DFT results

Calculations on a C_i[0] center in Y2AuIn8 in P4/mmm, #123 (33-atom cell) with r2SCAN yield a maximum atomic displacement in the host lattice of 0.096 angstrom. Calculations on a neutral N interstitial in YScHf2P4 in P2/m (32-atom cell) with r2SCAN yield a maximum atomic displacement in the host lattice of 0.367 angstrom. Calculations on a H_i[0] center in In5AlAs3Sb3 in Pm, #6 (24-atom cell) with r2SCAN yield a maximum atomic displacement in the host lattice of 0.626 angstrom. Calculations on a neutral O interstitial in RaB2PbO6 in R-3 (40-atom cell) with HSE06 yield a maximum atomic displacement in the host lattice of 0.291 angstrom. With r2SCAN, we obtain for an O_i[0] center in BaIrRhO6 in P312, #149 (27-atom cell) a maximum atomic displacement in the host lattice of 0.776 angstrom. Calculations on a Se_i[0] center in ScAgSe2 in R3m, #160 (28-atom cell) with r2SCAN yield a maximum atomic displacement in the host lattice of 2.193 angstrom. With r2SCAN, we obtain for a Cu_i[0] center in HfCu2Al in P63/mmc, #194 (32-atom cell) a maximum atomic displacement in the host lattice of 0.414 angstrom. With r2SCAN, we obtain for a H_i[0] center in Ba2Rh in P-3m1, #164 (36-atom cell) a maximum atomic displacement in the host lattice of 0.962 angstrom.